Calculated properties

Q: What does DFT (LDA) give for LaI2 (lanthanum diiodide) (I4/mmm)?
A: The electronic density of states near the Fermi level (within about 0.2 eV) is 0.416 states/eV per atom and the average v_F is 4.221 10⁵ m/s.

Q: What does DFT-PBE give for MgSnSb2 (R3m) (using the MgSnBi2 cell parameters) (remark: doubtful)?
A: The electronic density of states near the Fermi level (within about 0.2 eV) is 0.211 states/eV per atom.

Task: estimate the DFT-PBEsol result for TiNbN2 (I41/amd).
Answer: electronic density of states near the Fermi level (within about 0.2 eV) 0.457 states/eV per atom

Q: What does DFT-r2SCAN give for ThSi (thorium monosilicide) (Pm-3m)?
A: The electronic density of states near the Fermi level (within about 0.2 eV) is 1.327 states/eV per atom, the average v_F is 3.781 10⁵ m/s and the relative energy E_rel (reference: Pnma structure) is 349.0 meV per atom.

Q: What does DFT-PBEsol give for CoCu2Al3 (Fmm2) (P = 10 GPa)?
A: The electronic density of states near the Fermi level (within about 0.2 eV) is 0.454 states/eV per atom.

Task: estimate the LDA+SOC result for a 2D slab of TiSnSe4 (biaxially strained in plane by -1%).
Answer: electronic density of states near the Fermi level (within about 0.2 eV) 0.212 states/eV per atom

Q: What does DFT-PBE give for ordered W0.25Mo0.75N (P-6m2) ((0001)-plane biaxial strain: +3%, cell clamped out of plane)?
A: The electronic density of states near the Fermi level (within about 0.2 eV) is 0.418 states/eV per atom, the strain energy E_s is 42.64 meV per atom and the mean in-plane stress σ_∥ (positive = tensile) is 20.92 GPa.

Task: estimate the optB88-vdW result for hcp gold (P63/mmc) ((11-20)-plane biaxial strain: +0.5%) (remark: doubtful).
Answer: electronic density of states near the Fermi level (within about 0.2 eV) 0.294 states/eV per atom